First-principles data

A Ga atom (bonded to 4 O; 3.94 Å from the defect) at an O vacancy holding two H (charge 0; as two H on metals; the missing O was bonded to 2 Ga and 1 Zn; nearest metals Ga at 1.7 Å, Ga at 1.9 Å, Zn at 3.4 Å, In at 3.9 Å and Ga at 4.1 Å) in amorphous InGaZnO4 of low density (5.24 g/cm³) was studied in r2SCAN meta-GGA (remark: such values missed their lab check; a learned potential made the glass), where its quadrupole interaction constant C_Q of the ⁷¹Ga nucleus equals -13.7 MHz and its η (EFG) equals 0.70.